| formula | symmetry | method | permittivity at 633 nm (ε1) | permittivity at 633 nm (ε2) |
|---|---|---|---|---|
| tetragonal HfZr₉Zn₂ | P4/mmm, no. 123 | r2SCAN | -6.4 | 20 |
| FeNi2Cu | I4/mmm | r2SCAN | -8.7 | 35 |
| tetragonal YIr₂P | I4₁/amd, no. 141 | r2SCAN | 5.6 | 21 |
| monoclinic La₂RhPd | C2/m, no. 12 | r2SCAN | 4.3 | 22 |